Calculated properties

When a substitutional Li impurity at the Pd site in Pd2B (palladium boride) (Pnnm) (site fraction 1/16) is calculated with OFR2 (remark: doubtful: it includes the strain energy of another functional's geometry), the ΔE_sub is 0.41 eV. We ran mBEEF on a substitutional Pt impurity at the Au site in Sr-Au-Ga compound SrAu2Ga (P63/mmc) (site fraction 1/16) (remark: doubtful: it includes the strain energy of another functional's geometry) and found that its ΔE_sub is -0.36 eV.